First-principles data

According to r²SCAN, a neutral Mg-site vacancy in MgSc$_3$Au$_2$ [Pmc2$_1$] (24-atom cell) has a mean outward shift of the defect site's first shell of neighbours of -0.014 Å and a largest shift of a host atom of 0.237 Å.

According to r²SCAN, a neutral Cd-site vacancy (site 4 of 6) in Cd$_6$ZnS$_4$Se$_3$ [R3m] (42-atom cell) has a mean outward shift of the defect site's first shell of neighbours of -0.073 Å and a largest shift of a host atom of 0.135 Å.

According to r²SCAN, a neutral Ca vacancy in BaCaTa2O6 [P4/mmm] (40-atom cell) has a mean outward shift of the defect site's first shell of neighbours of 0.092 Å and a largest shift of a host atom of 0.128 Å.

According to r²SCAN, a neutral Cu vacancy (site 3 of 5) in AgCu9 [Pmmm] (40-atom cell) has a mean outward shift of the defect site's first shell of neighbours of -0.030 Å and a largest shift of a host atom of 0.107 Å.